Calculated properties

Crystal  Space group  System  Theory  Computed energy gap [eV]
GaAlPSb  P3m1  (11-20) surface, 16.4 Å film  HSE06 hybrid DFT  1.10